DFT results

When thortveitite (Sc2Si2O7) in C2/m is calculated with HSE06, the d_min(Si–first shell) is 1.609 Å and the longest Si–neighbour distance in the first coordination sphere is 1.632 Å.
When HfTiSiGe in P21/m is calculated with r²SCAN, the d_min(Si–first shell) is 2.400 Å and the longest Si–neighbour distance in the first coordination sphere is 2.818 Å.
We ran r²SCAN on CoNiGeSi in Pm, #6 and found that its d_min(Si–first shell) is 2.241 Å and its longest Si–neighbour distance in the first coordination sphere is 2.371 Å.